Q: What does HSE06@PBE give for ordered Ga0.5Al0.5As0.5Sb0.5 (space group R3m)?
A: The computed bandgap is 1.0 eV.

Q: What does SevenNet-l3i5 (machine-learned potential) give for HfTaC (space group P3m1) (with the lattice vectors of TiTaC)?
A: The B0 is 262 GPa.

Q: What does DFT (LDA) give for ordered Zr1.5Ti0.5N (space group Imma) (atomic ordering with Ima2 symmetry)?
A: The computed bandgap is 0.0 eV.

Q: What does DFT (PBE) give for GeSi2O6 (space group C222) (P = 6 GPa)?
A: The mean atomic volume is 14 Å^3/atom.

Q: What does rVV10 give for Ge2Ga2Te5 (space group P-3m1)?
A: The mean atomic volume is 29 Å^3/atom.

Task: estimate the GW (G₀W₀@PBEsol) result for B2AsSb (space group P3m1) (biaxially strained by -0.8% in the (0001) plane).
Answer: computed bandgap 1.1 eV

Q: What does PET-MAD-S 1.6+D3(BJ) (machine-learned potential) give for ordered Mg0.375Cd0.625Te (space group Pm)?
A: The frequency of the lowest Γ-point optical mode (negative values denote imaginary frequencies) is 28.47 cm^-1.

Q: What does vdW-DF-C09 give for ordered Cd0.5Zn0.5Se (space group R-3m)?
A: The ⟨vF⟩ is 4.002 10⁵ m/s.

Task: estimate the DFT (r2SCAN) result for MnCoPtPd (space group Pmmm).
Answer: computed bandgap 0.0 eV

Task: estimate the PBE+D3(BJ) result for SnPtTe4 (space group P2/m).
Answer: cell parameter a 5.364 Å, cell length b 4.133 Å, length of lattice vector c 7.249 Å, ρ 8.518 g/cm³, nearest-neighbor distance averaged over all atoms 2.769 Å and ∠(a, c) of the conventional cell 90.73 °

Q: What does GLLB-SC give for Al2PCl (space group P-6m2)?
A: The computed minimum direct band gap is 1.823 eV.

Task: estimate the DFT (PBE) result for NaNbOH3 (space group P-1) (P = 3 GPa).
Answer: computed bandgap 0.0 eV